PBEsol run on La1 O2 Se1 Y1 in I4mm finished: mean electronic relative permittivity = 6.325, long-wavelength refractive index (mean over directions) = 2.515, birefringence (extraordinary less ordinary index) = -0.227
r2SCAN+D3(BJ) run on ordered Mg0.4Zn0.6Se in R3m finished: mean electronic relative permittivity = 5.435, long-wavelength refractive index (mean over directions) = 2.331, birefringence (extraordinary less ordinary index) = -0.041
r2SCAN run on Li2 S3 Sc1 Se1 Y1 in Pm finished: mean electronic relative permittivity = 5.949, long-wavelength refractive index (mean over directions) = 2.439
PBEsol run on CdZn5STe5 in Cm (remark: doubtful) finished: mean electronic relative permittivity = 8.546, long-wavelength refractive index (mean over directions) = 2.923
AK13 run on Ac1 B1 Li2 S3 Se1 in Cm finished: mean electronic relative permittivity = 4.863, long-wavelength refractive index (mean over directions) = 2.205
r2SCAN run on Mg1 Se7 Y4 in Cm, +3% axial strain in the [010] direction (remark: doubtful: the cells may differ in a second way, such as a distortion that only some of them made, so their differences needn't come from the stated change) finished: mean electronic relative permittivity = 7.159
N12 run on ordered KTa0.5Nb0.5O3 in Imm2, +1% isotropic strain within the (010) plane finished: mean electronic relative permittivity = 5.080, long-wavelength refractive index (mean over directions) = 2.254; vs experiment: KTa0.5Nb0.5O3 (alloy): refractive index 2.275 (film, at 488 nm)
AM05 run on Ba2CuO2F in R-3m finished: mean electronic relative permittivity = 3.630, long-wavelength refractive index (mean over directions) = 1.905, birefringence (extraordinary less ordinary index) = -0.124
PBEsol run on Au1 La2 Li1 O2 Te2 in P-4m2, -0.75% isotropic strain within the (001) plane (remark: doubtful) finished: mean electronic relative permittivity = 8.809, long-wavelength refractive index (mean over directions) = 2.968
PBEsol run on Ac1 B1 Li2 S2 Se2 in Fmm2 finished: mean electronic relative permittivity = 6.506, long-wavelength refractive index (mean over directions) = 2.551
PBEsol run on Au1 Cs1 K1 Sb1 in P21/m, at p = 2 GPa (remark: doubtful) finished: mean electronic relative permittivity = 8.357, long-wavelength refractive index (mean over directions) = 2.891
r2SCAN+D4 run on alpha-Bi2O3 in P21/c, -0.8% biaxial strain in the (001) plane finished: mean electronic relative permittivity = 5.986, long-wavelength refractive index (mean over directions) = 2.447; vs experiment: unstrained Bi2O3 (P21/c): refractive index 2.48 (at 580 nm)
PBEsol run on ordered In0.4Al0.6N in R3m, -1% isotropic strain within the (0001) plane (remark: doubtful) finished: mean electronic relative permittivity = 6.014, long-wavelength refractive index (mean over directions) = 2.452
r2SCAN run on ordered RaZr0.5Ti0.5O3 in Fm-3m finished: mean electronic relative permittivity = 5.235, long-wavelength refractive index (mean over directions) = 2.288, birefringence (extraordinary less ordinary index) = 0.000
PBEsol run on Mg2 S1 Se2 Te3 Zn4 in Pm (remark: doubtful) finished: mean electronic relative permittivity = 7.119, long-wavelength refractive index (mean over directions) = 2.668
PBEsol run on ordered In0.6Al0.4As in I-4m2, in the In3Al2P5 lattice (remark: doubtful) finished: mean electronic relative permittivity = 11.18, long-wavelength refractive index (mean over directions) = 3.343